Computed values

We ran GGA-PBEsol on a P substitutional on Se in HfZrCSe in R3m, rhombohedral (doped with 25% phosphorus and biaxially strained by -2.4% in the (0001) plane) and found that its density of states within about 0.4 eV of the Fermi level is 0.272 states/eV per atom.
We ran MACE-MPA-0 (machine-learned potential) on platinum (110) (8.4 Å slab) and found that its surface energy is 2.04 J/m2. Experimentally, Pt (Fm-3m) has a mean surface energy of 2.28 J/m² (solid at melting point).
When a Ge substitutional on Bi in Na₃BiO₄ in P2/c, monoclinic (sublattice concentration 1/4) is calculated with r²SCAN, the lattice constant a is 5.788 Å, the lattice constant b is 6.651 Å, the lattice constant c is 5.562 Å, the mean distance from the doped site to its 6 nearest neighbours is 1.935 Å and the change in volume per atom is -2.607 %.
When Ge2Si3 in C2/m is calculated with HSE06@PBE, the calculated band gap is 1.01 eV.
We ran AM05 on the (111) surface of Ni in Fm-3m (6.0 Å film) and found that its net moment is 0.66 μB/atom.
When the (100) surface of α-PbO2 in Pbcn (7.6 Å film) is calculated with GGA-PBE, the electron affinity is 7.09 eV.
We ran MACE-MPA-0 (machine-learned potential) on Ag₂FeNi₃O₈ in R-3m, rhombohedral and found that its volume is 11.5 Å³/atom.
When hafnium dioxide in P-3m1, trigonal is calculated with DFT-LDA, the calculated widest gap near the Fermi level is 4.365 eV and the calculated gap between filled and empty levels is 4.365 eV. As measured, HfO2 (phase not stated) has a band gap of 5.6 eV.